Calculated properties

Q: What does DFT-r2SCAN give for Al_i diffusion in anatase TiO2 (path: the lowest for long-range travel, charge +3) (remark: not checked against measurements)?
A: The migration barrier at a hydrostatic volumetric strain of -1.5% is 1.090 eV, the migration barrier at a hydrostatic volumetric strain of +1.5% is 1.114 eV, the migration barrier E_m (ε_biaxial = -2%, (001) plane) is 1.161 eV, the migration barrier E_m (ε_biaxial = +2%, (001) plane) is 1.082 eV, the minimum hopping barrier among orientations at ε = -1% under uniaxial stress σ ∥ [100] is 1.066 eV and the minimum hopping barrier among orientations at ε = +1% under uniaxial stress σ ∥ [100] is 1.050 eV.